We ran DFT (r2SCAN) on Nd2Cd6O9 (P-31m, No. 162) and found that its average volume per atom is 17 Å³ per atom.